a mean-field microkinetic model on r2SCAN+rVV10//rev-vdW-DF2 (worse than guessing on published processes) run on thermal ALD of copper on Cu(111) from Cu(acac)(P(CH₃)₃) then NH₃, doses: 10 Pa for 2 s then 100 Pa for 10 s, with 5 s purges, acac: acetylacetonate (remark: this model missed its lab check; the model has no sink for the precursor's carbon, so any that stays limits growth; unlimited, CVD-like growth from an endless supply of gas; not yet steady) finished: net growth per cycle (GPC) of Cu at 100 °C = 1500 atoms/nm²